First-principles data

RPBE on rescaled r2SCAN geometries run on titanium disilicide [Cmcm, no. 63], interstitial Ar diffusion, on the way Ar takes a site of Si and pushes that atom out (remark: not checked against measurements; the lowest interstitial has a host atom off its site, which may take a high barrier to reach; the small cell strains the interstitial, raising its energy; the small cell strains the saddle, raising its energy; one hop wasn't confirmed by a DFT saddle, so a barrier may be higher; a lower path may have been missed; reaching this path from the most stable site may cost more) finished: diffusion barrier along [001] without ZPE correction = 0.81 eV, ZPE-corrected migration barrier in the [001] direction (ZPE from r2SCAN) = 0.79 eV
DD-PBE0 on HSE06 geometries run on hexagonal La2O3 [P-3m1], F on O's site next to Zr on La's site, charge -1, spin 1/2, on the O site with 6 La at a mean 2.73 Å, about C1 symmetry, nucleus: Zr with 5 O at 2.05 to 2.20 Å, part of the defect, 4.22 Å from the atom with the most spin (remark: the cell is far too small for this state; the isotropic part lacks core polarization) finished: ⁹¹Zr anisotropic hyperfine coupling constant b (A∥ = a + 2b) = -1.05 MHz
r2SCAN+rVV10 on rev-vdW-DF2 geometries run on bare θ-TaN(0001), Ta termination, ordered monolayer of the thiol C12H26S (R-SH → RS* + ½ H2, R = dodecyl), 4.48 molecules per nm², 1 per cell (remark: not checked against measurements; the uncoated surface has a lower, rebuilt form) finished: reaction energy per molecule relative to the uncoated surface and gas-phase molecules (negative = favorable) = -4.17 eV
CCSD(T)//ωB97X-D3(BJ) run on gas-phase dissociative ionization e⁻ + AlCl2(OPh) → AlCl(OPh) + Cl⁺ + 2 e⁻ (remark: not checked against measurements) finished: thermochemical threshold at 0 K = 17.92 eV
r2SCAN ΔSCF on r2SCAN+rVV10 geometries run on bare Mo(110) surface, F atom (in C2H6FSi; bonded to Si, and to Mo of the surface) of reacted SiMe3F (split into C2H6FSi (on Mo) and CH3 (on Mo)), coverage 0.89 per nm² (remark: not checked against measurements; other products may be lower) finished: core-level F 1s binding-energy shift (relative to F bonded to Si in gaseous SiMe3F, after adding the adsorbate-free surface's work function) = -1.68 eV, initial-state part of the F 1s shift (relative to F bonded to Si in gaseous SiMe3F, after adding the adsorbate-free surface's work function) = 1.62 eV, final-state (screening) part of the F 1s shift (relative to F bonded to Si in gaseous SiMe3F, after adding the adsorbate-free surface's work function) = -3.30 eV
PBE0-D3(BJ) on r2SCAN+rVV10 geometries run on amorphous silicon oxycarbide with 9% C and no H (modelled as Si42C10O64), reaction Si-O + HBr → Si-Br + H-O of one molecule with one Si-O bond, at one 1.68 Å bond picked for a low transition state, with the attacked Si bonded to 3 O and 1 C, and the leaving O to 2 Si at an angle of 125° to the bond (remark: the glass is a bond-switching model) finished: theoretical zone-center band gap of the bare supercell before adding the molecule = 7.16 eV, theoretical band gap Eg of the simulation cell (Γ point, pre-reactive complex) = 6.85 eV, theoretical zone-centre energy gap of the cell at the reaction's saddle point = 5.59 eV, theoretical Eg (supercell, Γ, product state) = 7.01 eV
harmonic transition-state theory on rev-vdW-DF2 run on reaction Cu(iPr-amd)* → Cu(CH3CH(CH3)NC(CH3)NC(CH3)CH3)* + H* on Al/Cu-terminated θ-CuAl2(101), iPr-amd: N,N'-diisopropylacetamidinate (remark: this method missed its lab check on barriers) finished: log10(kf/s⁻¹) at 200 °C = 0.2, log10(kf/s⁻¹) at 300 °C = 2.7, log10(kf/s⁻¹) at 400 °C = 4.4, log10 of the reverse reaction rate per site in s⁻¹ at unit coverages and 300 °C = 5.5, log10 of the reactive sticking probability at 300 °C = 0.0
r2SCAN ΔSCF on r2SCAN+rVV10 geometries run on clean (0001) face of Al2O3 in the alpha phase, surface Al atom (bonded to 3 O, and to N of the adsorbate; 0.4 Å above the adsorbate-free surface's top heavy atom) beside intact adsorbed NH, coverage 0.73 per nm² (remark: its calibration, in a metal, may not carry over) finished: binding energy Eb of the aluminum 2p3/2 level with respect to the vacuum level of the surface without adsorbates (calibrated to one measured line) = 78.65 eV
ωB97M-V/SMD//B3LYP-D4 with no outer waters run on aqueous species Zr(C6H5O7)(OH)2(H2O)2⁻, capped octahedral, singlet, ligand bound by 1 alcohol O and 2 carboxyl O, protonated at carboxyl O; ligand, in any protonation state: citrate finished: IAO-derived charge on the zirconium atom = 1.72 e, net IAO charge of the citrate ligand = -2.06 e, mean IAO charge of the hydroxo ligands = -0.50 e, mean IAO partial charge on the H₂O ligands = 0.17 e, maximum hydrogen IAO charge = 0.437 e
r2SCAN run on barium-doped Hf0.5Zr0.5O2 in the polar Pca2_1 phase, Ba on 3.12% of cation sites with compensating V_O on 1.56% of O sites, (111) film at 0% biaxial strain, one quasi-random Zr16Hf15BaO63 cell, uniform polarization reversal with oxygen crossing the cation planes, through Pbcm (remark: not checked against measurements) finished: energy barrier for polarization reversal = 154.3 meV per formula unit, energy offset of the reversed-polarization state from the starting state, without dopant migration = 0.8 meV per formula unit, half of the polarisation reversal 2P_s along the c-axis = 65.5 μC/cm²
r2SCAN+rVV10 run on α-cristobalite SiO2(101) slab bearing 4.9 single silanols (≡Si-OH) per square nanometer of surface, band of the Si-O stretch of O bonded to Hf and Si (mixed with the Hf-O stretch of O bonded to Hf and Si; one mode per cell) at the reacting site before the step O-HfBr3* + H2O → O-HfBr2(OH)* + HBr (earlier: HfBr4 binds at O-H and loses Br as HBr), 1.6 nm² cell (remark: such values missed their lab check in r2SCAN+rVV10) finished: band position (harmonic approximation) = 1024 cm⁻¹, harmonic frequency of the deuterated isotopologue (D replacing H) = 1026 cm⁻¹
ωB97M-V//ωB97X-D3(BJ) run on gas-phase dissociative ionization e⁻ + ZrF3(NMe2) → ZrF3 + NMe2⁺ (rearranged) + 2 e⁻ (remark: not checked against measurements) finished: thermochemical threshold at 0 K = 9.60 eV
r2SCAN run on ruthenium [P63/mmc, no. 194], Mn_Ru-C_i pair, 96-site supercell, 4.50 Å apart, sharing 1 host neighbour, C beside 6 Ru finished: excess relaxation volume of the pair over the two separated defects combined = -0.2 Å^3, greatest distance moved by a host atom = 0.12 Å, net Bader charge of manganese = 0.68 e, minimum Mn-Ru distance = 2.58 Å, displacement of Mn from the ideal lattice site = 0.05 Å, net Bader charge of carbon = -0.84 e
LAK on r2SCAN geometries run on amorphous gallium zinc oxide with an atomic Ga:Zn ratio of 1:5, O atom (bonded to 1 Ga and 3 Zn; 3.12 Å from the defect) at an O vacancy holding one H (charge +1; as H on metal; the missing O was bonded to 1 Ga and 3 Zn; nearest metals Zn at 1.7 Å, Zn at 2.1 Å, Zn at 2.2 Å, Ga at 3.0 Å and Zn at 3.4 Å) (remark: such values missed their lab check; a learned potential made the glass; the sign means little, as η is near 1) finished: ¹⁷O quadrupole coupling constant (C_Q) = -0.83 MHz
ωB97M-V//ωB97X-D3(BJ) run on the reactant complex of the gas-phase abstraction MoCl4 + SiCl3 → MoCl3 + SiCl4, quartet (remark: not checked against measurements) finished: relative enthalpy ΔH at 298 K (isolated reactants taken as zero) = -46.4 kJ mol⁻¹
HSE06 run on sinoite (disilicon dinitride oxide), defect pair of an Al atom occupying a Si lattice site and an O antisite on the N site, charge -1, spin 1/2, about C1 symmetry, nucleus: N with 3 Si at 1.72 to 1.75 Å, 1.75 Å from the atom with the most spin (remark: this charge is never the stable one) finished: nitrogen-14 hyperfine interaction tensor eigenvalue closest to zero = 24.2 MHz, intermediate-magnitude principal value of the ¹⁴N hyperfine tensor = 24.4 MHz, largest-magnitude principal value of the ¹⁴N hyperfine tensor = 32.9 MHz, core polarisation term of the ¹⁴N isotropic HFCC = -2.20 MHz